DFT results

HSE06 predicts that a vacancy of B next to a vacancy of N in BN (F-43m) (charge +2, spin 1, about C3v symmetry, nucleus: B with 4 N at 1.56 to 1.57 Å, 3.86 Å from the atom with the most spin, mean of 6 alike) (remark: in a test radical the isotropic part was over 25% off the all-electron value) has an isotropic ¹¹B hyperfine coupling a of 0.60 MHz and an axial ¹¹B hyperfine coupling b (A∥ = a + 2b) of 0.41 MHz.